## bare Ta(110), ordered monolayer of the carboxylic acid C13H26O2 (R-COOH → RCOO* + ½ H2, R = dodecyl), 5.21 molecules per nm², 2 per cell
rev-vdW-DF2 results
remark: not checked against measurements
surface work function prior to functionalisation: 5.06 eV

## LaNi₂Ge₂ (space group I4/mmm), geometry optimized at the r²SCAN level
DFT-r2SCAN results
a-axis ρ₀λ figure of merit in the constant-mean-free-path approximation: 12.2 ×10⁻¹⁶ Ω m²
ρλ along the c axis at constant λ: 9.85 ×10⁻¹⁶ Ω m²
ratio λ/⟨σ⟩ of mean free path to direction-averaged conductivity (constant λ): 11.3 ×10⁻¹⁶ Ω m²

## amorphous oxide with a metal composition of In:Ga:Zn = 3:1:1, In atom (bonded to 5 O; to 6 O without the defect; 3.55 Å from the defect) at an O vacancy holding two H (charge +2; as one H on metal and a hydroxyl; the missing O was bonded to 1 In and 3 Zn; nearest metals In at 2.0 Å, Zn at 2.1 Å, Zn at 2.3 Å, Zn at 2.8 Å and Zn at 3.1 Å)
HSE06 on r2SCAN geometries results
remark: such values missed their lab check, which had only other elements; a learned potential made the glass
¹¹⁵In C_Q: 274 MHz

## gas-phase abstraction TS for TiCl₄ + H → TiCl₃ + HCl, doublet reaction channel
ωB97X-D3(BJ) results
d(Ti–Cl) of the breaking bond: 2.18 Å
Ti-Cl Mayer bond order (breaking bond): 1.06
distance between the H and Cl atoms of the bond being made: 1.83 Å
Mayer bond order of the incipient H···Cl bond: 0.24